First-principles data

crystal	space group	functional	result
NaZnP	P4/nmm, tetragonal	a calculation of effective masses (r2SCAN on HSE06's structure, without spin-orbit coupling)	mean hole effective mass mh* 0.47 m₀; electron density-of-states effective mass 0.51 m₀; smallest principal value of the conduction-band effective mass tensor 0.19 m₀; largest principal value of the conduction-band effective mass tensor 4.62 m₀; vertical energy gap from the conduction band edge to the next band up 0.46 eV; hole density-of-states effective mass 2.04 m₀
LiSrAs	Pnma, orthorhombic	r2SCAN+rVV10, averaged at 300 K	mean hole effective mass mh* 0.486 m₀